Calculated properties

CdMnCl4 (space group C2/m) was studied in DFT-LDA (remark: doubtful), where its hole mass (harmonic mean over directions) equals 1.570 m_e.